Calculations on Ba4CdSn6 in P-6m2, No. 187 with r2SCAN+rVV10 yield a lowest Drude plasma frequency in any crystal direction of 0.77 eV, a maximum plasma frequency of 2.67 eV, a √⟨v_F²⟩ of 3.29 10⁵ m/s, a resistivity–mean free path product of 64.0 10⁻¹⁶ Ω m², a resistivity–mean free path product along the most favorable axis of 26.0 10⁻¹⁶ Ω m² and a resistivity times electron mean free path along the axis where the product is largest of 239.6 10⁻¹⁶ Ω m².
With LDA, we obtain for BaCdGa in P-6m2, No. 187 a mean atomic volume of 27.7 Å^3/atom.